Simulation summary

RPBE ΔSCF on r2SCAN+rVV10 geometries predicts that a surface Ni atom (bonded to 4 Si, and to Cl of the adsorbate; 0.1 Å above the adsorbate-free surface's top heavy atom; one of 2 alike) beside intact adsorbed SiHCl3 on clean NiSi(010) slab (Miller indices referred to the Pnma cell with b shortest) (areal coverage of 0.89 per square nanometer) (remark: its lab check passed, but had no case like this; the thin slab distorts; the surface is metastable, as it has a lower form; at best metastable, as a reacted form is lower) has a core-level Ni 2p3/2 binding-energy shift (relative to the substrate's own line) of -0.84 eV.